First-principles data

- coherent periodic TiO<sub>2</sub>/SnO<sub>2</sub> multilayer in the anatase structure with (001)-oriented layers, alternating layers 1 and 1 cation planes thick, no external stress, I-4m2 structure, ideal anatase setting with a ≤ b: r2SCAN+rVV10 (remark: this method missed its lab check) soft-mode frequency along a 107 cm-1, soft-mode frequency along b 107 cm-1, soft-mode frequency along c 332 cm-1, soft-mode share of the ionic permittivity along a 0.36, soft-mode share of the ionic permittivity along b 0.36, soft-mode share of the ionic permittivity along c 0.24